Computed values

The reaction Nb-O + HBr → Nb-Br + H-O of one molecule with one Nb-O bond in amorphous Nb<sub>2</sub>O<sub>5</sub> network (at one 2.01 Å bond picked as typical, with the attacked Nb bonded to 5 O, and the leaving O to 2 Nb at an angle of 141° to the bond, in the product) was studied in r2SCAN+rVV10 (remark: a learned potential made the glass; other bonds change too; the molecule splits at another bond first; the attacked bond doesn't fully break), where its atoms-in-molecules (AIM) charge on the Nb undergoing attack equals 2.78 e, its Bader effective charge of the departing O atom equals -1.24 e, its Bader effective charge of the Br atom originating from the molecule equals -0.55 e and its QTAIM charge of the transferred H atom equals 0.65 e.